compound	symmetry	theory	result
SnWNb6	Pm-3	DFT (r2SCAN)	optical reflectivity R at 450 nm 59 %; optical reflectivity R at 550 nm 60 %; optical reflectivity R at 633 nm 62 %; optical reflectivity R at 650 nm 63 %
Ag2TiTe3	C2/m	r²SCAN+rVV10	average net Bader charge per Ag atom 0.07 e; average net Bader charge per Ti atom 1.50 e; average net Bader charge per Te atom -0.55 e